| compound | space group | case | functional | remark | result |
|---|---|---|---|---|---|
| Mo5S4Se6 | P-3m1 | - | PBEsol | - | mean density of states in a window of roughly ±0.4 eV centred on EF 0.431 states/eV per atom |
| WZr3Ge3Si5 | P2 | [010]–[100] shear strain: +4.5% | LDA | - | mean density of states in a window of roughly ±0.4 eV centred on EF 0.292 states/eV per atom |
| MoSi2C3 | P3m1 | (0001) biaxial strain, ε = +1.5% | WC | - | mean density of states in a window of roughly ±0.4 eV centred on EF 0.349 states/eV per atom; energy relative to the unstrained structure 7.288 meV per atom; average in-plane stress (tensile positive) 6.774 GPa |
| VNb3Ti2N6 | P3m1 | (0001)-plane biaxial strain: +3%, cell clamped out of plane | PBEsol | - | mean density of states in a window of roughly ±0.4 eV centred on EF 0.567 states/eV per atom; energy relative to the unstrained structure 35.63 meV per atom; average in-plane stress (tensile positive) 18.46 GPa |
| SnVTi2Se8 | P-3m1 | - | PBE+D3(BJ) | - | mean density of states in a window of roughly ±0.4 eV centred on EF 0.420 states/eV per atom; spin polarisation near the Fermi level 33.30 %; maximum local spin moment 1.231 Bohr magnetons |
| NbTaC2 | Imma | - | rVV10 | - | mean density of states in a window of roughly ±0.4 eV centred on EF 0.341 states/eV per atom |
| CoPdSi4 | R-3m | -2% uniaxial strain along [0001] | AM05 | doubtful: the average over energy may be far from the value at the Fermi level itself, and can even change the other way | mean density of states in a window of roughly ±0.4 eV centred on EF 0.223 states/eV per atom |
| L12 Pt3Ag | Pm-3m | - | PBEsol | - | mean density of states in a window of roughly ±0.4 eV centred on EF 0.869 states/eV per atom |
| Al10WNb | P312 | - | vdW-DF-cx | doubtful | mean density of states in a window of roughly ±0.4 eV centred on EF 0.306 states/eV per atom |
| MoW2NbSi8 | Cmmm | - | PBEsol | doubtful: the average over energy may be far from the value at the Fermi level itself, and can even change the other way | mean density of states in a window of roughly ±0.4 eV centred on EF 0.235 states/eV per atom |
| PbSi11 | P3m1 | - | GFN1-xTB (tight binding) | - | mean density of states in a window of roughly ±0.4 eV centred on EF 0.193 states/eV per atom; isotropic shear modulus μ (Hill approximation) 32.24 GPa; Hill-averaged Young's modulus 83.95 GPa; single-crystal elastic constant C11 116.1 GPa; single-crystal elastic constant C12 46.11 GPa; single-crystal elastic constant C13 44.61 GPa |
| Nb3Hf3C2N4 | C2/m | ordered C2/m structure with 50% unlike-atom pairs | revTPSS | - | mean density of states in a window of roughly ±0.4 eV centred on EF 0.344 states/eV per atom |
| CdCu2O3 | P3m1 | +0.8% biaxial strain in the (0001) plane | PBEsol | - | mean density of states in a window of roughly ±0.4 eV centred on EF 0.781 states/eV per atom; spin polarisation near the Fermi level -9.79 %; maximum local spin moment 0.223 Bohr magnetons; energy relative to the unstrained structure 0.694 meV per atom; average in-plane stress (tensile positive) 1.323 GPa |
| NiCdAg3Se4 | P-43m | nonmagnetic calculation | RPBE | - | mean density of states in a window of roughly ±0.4 eV centred on EF 0.858 states/eV per atom |
| Nb3HfGe4 | Pmmn | - | PBE | - | mean density of states in a window of roughly ±0.4 eV centred on EF 0.503 states/eV per atom |
| ReMo3S6Se2 | Cm | - | PBE+D3(BJ) | - | mean density of states in a window of roughly ±0.4 eV centred on EF 0.232 states/eV per atom |